Formula  Symmetry  Case  Functional  Remark  Result
penetration of atomic oxygen into the aluminum-terminated (110) surface of Al<sub>3</sub>Ta  -  1.4 O nm⁻², initial state: lowest-energy site ≤ 2.15 Å deep, final state: lowest-energy site 2.15–5 Å deep  rev-vdW-DF2  not checked against measurements; not the effective barrier, as the route passes a lower minimum that would trap the atom  saddle-point energy relative to the initial site, ZPE not included 0.61 eV
an N vacancy with added H near the interface of SiO2 on the polar faces of GaN  -  1.3 Å into the GaN from interface 1, the Ga face, (0001), of GaN against SiO2  r2SCAN meta-GGA  one site in one model; the defect moves or rebonds away from this site; includes a wider rearrangement of the stack; the passivant doesn't stay bonded at the defect; not checked against measurements  binding energy of H relative to a free H atom (positive if bound), charge state -1 before and after binding 1.98 eV
monoclinic zirconium(IV) oxide  #14  (N<sub>O</sub> + Nb<sub>Zr</sub>) complex, charge -1, spin 1/2, on the O site with 4 Zr at a mean 2.21 Å, about C1 symmetry, nucleus: O with 2 Zr at 2.03 to 2.07 Å and 1 Nb at 2.12 Å, 2.12 Å from the atom with the most spin  HSE06 hybrid DFT  -  principal component of A(¹⁷O) with the smallest absolute value -2.24 MHz; principal component of A(¹⁷O) with the second-largest magnitude 4.15 MHz; largest-magnitude principal value of the ¹⁷O hyperfine tensor 5.31 MHz; A<sub>iso</sub>^core(¹⁷O) 0.19 MHz
germanium (Ge)  -  (N<sub>Ge</sub> + v<sub>Ge</sub>) complex, at the measured lattice, charge 0, spin 1/2, about Cs symmetry, nucleus: Ge with 3 Ge at 2.45 to 2.47 Å, with the most spin  PBEsol on HSE06 geometries  probably depends on the cell's size; sensitive to the k-mesh; rough, as it's sensitive to the k-mesh; the isotropic part lacks core polarization  isotropic ⁷³Ge hyperfine constant -120 MHz; ⁷³Ge dipolar hyperfine constant T (A∥ = a<sub>iso</sub> + 2T) -9.57 MHz
monoclinic HfO2  P21/c  Te on O's site, charge +1, spin 1/2, on the O site with 3 Hf at a mean 2.08 Å, about C1 symmetry, nucleus: O with 3 Hf at 2.04 to 2.29 Å, 2.63 Å from the atom with the most spin  PBEsol on HSE06 geometries  this charge is never the stable one  ¹⁷O isotropic hyperfine coupling constant -16.9 MHz; anisotropic part b of the ¹⁷O hyperfine interaction (A∥ = a<sub>iso</sub> + 2b) -16.4 MHz; ¹⁷O nuclear quadrupole coupling e²Qq/h -0.52 MHz; site spin magnetisation (Voronoi-cell integration) 0.109 electrons
slab of Pca2_1 Hf<sub>0.5</sub>Zr<sub>0.5</sub>O<sub>2</sub>(111) in contact on both sides with the (111) surface of short-circuited platinum electrodes  -  6 cation planes thick, ordered alloy, fcc Pt strained to fit the film, abrupt single-domain model, polarization counted from cubic fluorite, with 1/2 O added for each outermost cation at its top interface, polarized toward the top interface  r2SCAN+rVV10  not checked against measurements; an electrode reconstructed; the film became distorted at an interface; an electrode reconstructed in the reference capacitor; includes any change in the interface's reconstruction  uncorrected oxygen incorporation energy at the stoichiometric interface with respect to O<sub>2</sub> at 0 K -1.72 eV per O added
amorphous Ga-Zn oxide (Ga:Zn = 5:1)  -  O atom (bonded to 3 Ga; 2.71 Å from the defect) at an O vacancy holding two H (charge 0; as two H on metals; the missing O was bonded to 3 Ga; nearest metals Ga at 1.7 Å, Ga at 1.9 Å, Ga at 2.0 Å, Ga at 3.2 Å and Zn at 3.2 Å)  HSE06 on r2SCAN geometries  such values missed their lab check; a learned potential made the glass; includes a lasting rearrangement of the glass  oxygen-17 quadrupolar coupling C_Q 5.79 MHz
Ga on Hf's site near the interface of amorphous HfO2 on amorphous InGaZn4O7  -  0.4 Å into the amorphous HfO2 from interface 2, at a site bonded to 7 O  HSE06 hybrid DFT  one site in one model; involves a charge at which the stack's own anions bond to each other; this method missed its lab check  (+1/-1) charge transition level above the a-InGaZn<sub>4</sub>O<sub>7</sub> VBM 1.58 eV; (+1/-1) charge transition level below the CBM of amorphous InGaZn<sub>4</sub>O<sub>7</sub> 0.89 eV; (+1/-1) charge transition level above the a-HfO<sub>2</sub> VBM 1.59 eV; (+1/-1) charge transition level below the CBM of amorphous HfO<sub>2</sub> 3.97 eV
4H-carborundum  #186  (Si<sub>C</sub> + v<sub>C</sub>) complex, hk configuration on C sites, total magnetic moment 0 μ_B for q = 0 and 1 μ_B for q = -1  r2SCAN meta-GGA  such barriers missed their lab check, and real ones can be far lower  classical barrier for electron capture at charge state 0 (configuration-coordinate diagram) 0.01 eV; ΔE<sub>b</sub> for e⁻ capture (Marcus), initial charge state 0 0.01 eV; E<sub>b</sub> (Marcus), hole capture, q = -1 1.60 eV
amorphous mixed oxide of indium, gallium and zinc in the atomic proportions 2:3:1  -  O atom (neighbours Zn at 1.91 Å (which has 4 O), In at 2.09 Å (5 O), In at 2.11 Å (5 O); 2.46 Å from the defect) at an O vacancy (charge 0; the missing O was bonded to 2 In and 1 Ga; nearest metals Ga at 1.5 Å, In at 1.7 Å, In at 2.5 Å, Ga at 2.8 Å and Zn at 3.1 Å)  r2SCAN meta-GGA  such values missed their lab check; a learned potential made the glass  oxygen-17 quadrupolar coupling C_Q 4.95 MHz; EFG asymmetry parameter η 0.45
the gas-phase ligand exchange TaI5 + TiCl4 → TaClI4 + TiCl3I  -  -  transition-state theory with Eckart tunneling on PW6B95-D3(BJ)//ωB97X-D3(BJ)  not checked against measurements; overstated, as the saddle lies below the reactants  log₁₀ of the rate coefficient in cm³ molecule⁻¹ s⁻¹ at 100 °C in the high-pressure limit -12.1; log₁₀ of the rate coefficient in cm³ molecule⁻¹ s⁻¹ at 200 °C in the high-pressure limit -12.9; log₁₀ of the rate coefficient in cm³ molecule⁻¹ s⁻¹ at 300 °C in the high-pressure limit -13.3; log₁₀ of the rate coefficient in cm³ molecule⁻¹ s⁻¹ at 400 °C in the high-pressure limit -13.7
CHCCCHCHCC adsorbate on Rh(100)  -  -  rev-vdW-DF2  -  shortest interfacial C–Rh bond, adsorbate C to surface Rh 2.00 Å; r<sub>max</sub>(C–C), adsorbate-internal bonds 1.45 Å
H-terminated Si<sub>0.5</sub>Ge<sub>0.5</sub>(100)-(2×1) with one H per dimer atom  -  etch step H(g) → H (on the site's neighbour Si), with the surface's Si-Si parted (the first reaction of H• near the Ge-Si back bond of (*Ge)(*Si)(*SiH)GeH), near the site: one Si that starts bonded to Si at 2.34, Si at 2.36, Si at 2.39 and Ge at 2.40 Å, 1.22 nm² cell  r2SCAN+rVV10  one random arrangement of the alloy  length of the newly formed Si–H bond in the product 1.51 Å
bare zinc-blende ZnS(110)  -  surface Zn atom (bonded to 3 S, and to Cl of the adsorbate; 0.3 Å below the adsorbate-free surface's top heavy atom) beside intact adsorbed SiMe3Cl, θ = 0.82 nm⁻²  r2SCAN+rVV10  -  distance from Zn to its nearest bonded S neighbour 2.27 Å; maximum Zn–S bond length 2.31 Å; bond length between surface Zn and adsorbate Cl 2.55 Å
F-43m BAs containing 5.7×10²⁰ cm⁻³ of Be_B defects (1.56% of B sites)  -  periodically doped with neutral impurities, r2SCAN cell parameters from before doping, excluding SOC  LAK on r2SCAN geometries  not checked against measurements  impurity scattering potential for holes (rms matrix element times cell volume) at q = 0.57 Å⁻¹ and 0.35 eV from the valence band edge 33 eV Å³
third transition state in the aqueous cleavage of the Si-Si bond of SiF-Si across the dimer of a nine-atom cage cut from Si(100) and capped with H (a cluster model of silicon) by water  -  3 further explicit waters, in pure water, associative path; at this point: 2 H transfers  B3LYP-D4/C-PCM  -  r(Si–Si_leaving) 3.941 Å; magnitude of the imaginary wavenumber 966 cm-1
boron nitride (BN)  #216  (C<sub>B</sub> + H<sub>i</sub>) complex, charge -2, atom: N with 1 C at 1.47 Å and 3 B at 1.51 to 1.62 Å, 1.5 Å from the defect  HSE06 ΔSCF on r2SCAN geometries  such values missed their lab check  ΔBE(N 1s) vs. defect-free bulk -0.69 eV
c-BN:C (F-43m) with C_B on 6.25% of B sites, 5.3×10²¹ cm⁻³  -  without spin-orbit coupling, r2SCAN cell size and shape kept as before doping, periodically spaced neutral dopants, local point group 3m  r2SCAN meta-GGA  not checked against measurements; the valence band edge is ill-defined  mean energy of the minority-spin C p level in the conduction band (above the valence band edge) 5.50 eV; bottom of the minority-spin C p level in the conduction band (above the valence band edge) 4.77 eV; top of the minority-spin C p level in the conduction band (above the valence band edge) 5.77 eV; filling of the minority-spin C p level in the conduction band 0.0 %; share on C of the minority-spin C p level in the conduction band 42 %
the gas-phase dissociative electron attachment e⁻ + Y(NEtMe)2(OH) → Y(NEtMe)2⁻ + OH  -  -  ωB97M-V//ωB97X-D3(BJ)  not checked against measurements  E<sub>th</sub> (thermochemical, 0 K) 4.75 eV
Be/Hf co-doped rocksalt AlN with 25% Be and 25% Hf on the cation sites  -  zero stress, one Al<sub>24</sub>Be<sub>12</sub>Hf<sub>12</sub>N<sub>48</sub> special quasirandom structure (SQS)  r2SCAN+rVV10  this method missed its lab check  total energy difference with respect to the wurtzite phase 193.7 meV per formula unit
gaseous InOF  -  name: fluorooxoindium  binary-encounter-Bethe (BEB) theory on G0W0 levels//ωB97X-D3(BJ)  this method missed its lab check  maximum total electron-impact ionization cross section 7.30 Å²
TS2 for cleavage of the Ta–O bond of the Ta<sub>2</sub>O<sub>5</sub> model cluster TaO(OH)<sub>2</sub>-OTaO(OH)<sub>2</sub> by H<sub>3</sub>PO<sub>4</sub> in water  -  2 further explicit waters, etchant at 1 mol/L, a path on which the metal first binds the new group; at this point: Ta-O forms  B3LYP-D4/C-PCM  -  internuclear distance of the scissile Ta–O bond to the leaving group 1.919 Å; magnitude of the imaginary wavenumber 60 cm-1; forming Ta–O bond distance 3.008 Å; angle of the bond being formed to the leaving-group bond 76 deg
Cu(CH3N(CH3)CH2C(CH3)O) adsorbed on Al/Cu-terminated θ-CuAl2(101)  -  -  rev-vdW-DF2  -  net Bader charge of the adsorbate -2.07 e; work function change upon adsorption at one adsorbate per 1.41 nm² -0.76 eV; highest adsorbate normal-mode frequency (harmonic approximation) 3039 cm-1
clean α-Al<sub>2</sub>O<sub>3</sub>(0001)  -  surface Al atom (bonded to 3 O, and to F of the adsorbate; 0.4 Å above the adsorbate-free surface's top heavy atom) beside intact adsorbed SiF2, θ = 0.73 nm⁻²  PBEsol ΔSCF on r2SCAN+rVV10 geometries  its lab check passed, but had no case like this; partly dissociated, with a bond stretched by over 18%; its calibration, in a metal, may not carry over; at best metastable, as a reacted form is lower  Al 2p3/2 BE (vs. E<sub>vac</sub> of the adsorbate-free surface, one-point calibration to experiment) 79.25 eV